Calculated properties

Formula & Space group & System & Theory & Relative increase in electron-phonon resistivity with temperature at 300 K in r²SCAN (spin-orbit correction included, if any) [% per K] \\
\hline
tungsten (W) & No. 229 & spin-orbit: if heavy & Ziman's formula (on r2SCAN's electron-phonon coupling, with PBEsol's spin-orbit correction) & 0.369 \\
InSn$_{2}$S$_{4}$ & No. 166 & spin-orbit: if heavy & Ziman's formula (on r2SCAN's electron-phonon coupling, with PBEsol's spin-orbit correction) & 0.355 \\
TlCu$_{4}$S$_{3}$ & No. 123 & - & Ziman's formula (on r2SCAN's electron-phonon coupling, with PBEsol's spin-orbit correction) & 0.351 \\
AcRh$_{6}$Sn$_{4}$ & No. 187 & - & Ziman's formula (on r2SCAN's electron-phonon coupling, with PBEsol's spin-orbit correction) & 0.351 \\